Computed values

crystal	space group	case	method	remark	result
β-Si3N4(0001) with 6.0 NH2 and 6.0 NH per nm²	-	reaction N-AlCl2* + NH3 + NH3 → N-AlCl(NH2)* + NH3·HCl (co-reactant's ligand exchange; following N-H* + AlCl3 → N-AlCl2* + HCl; the grafted Al is bonded to one N and two NH2 of the surface), 1.50 nm² cell	RPBE//r2SCAN+rVV10	not checked against measurements; other bonds change too	E(adsorbed products) − E(separated reactants), before desorption 0.22 eV
homogeneous gas-phase protolytic reaction between Ga(CH3)(NH2)2 and NH3 producing Ga(NH2)3 and CH4	-	-	r2SCAN-D4//ωB97X-D3(BJ)	the same calculation in ωB97M-V missed its lab check on activation energies	enthalpy barrier at 298 K with respect to the free reactants on the singlet potential energy surface 89.4 kJ/mol
ferroelectric lithium tantalate	R3c	Rh_{Li} defect	r2SCAN	the spin is unsure	unpaired-electron count n_unp at a net charge of +5 3; unpaired-electron count n_unp at a net charge of +4 2; unpaired-electron count n_unp at a net charge of +3 1; unpaired-electron count n_unp at a net charge of +2 0.0; unpaired-electron count n_unp at a net charge of 0 2; unpaired-electron count n_unp at a net charge of -2 0.0
alpha-quartz silicon dioxide	-	C_{Si}-Li_{i} pair, charge 0, spin 1/2, about C1 symmetry	r2SCAN on HSE06 geometries	-	spin population summed over all C atoms 0.68 electrons; spin population summed over all Li atoms 0.01 electrons; spin population summed over all O atoms 0.29 electrons; spin population summed over all Si atoms 0.02 electrons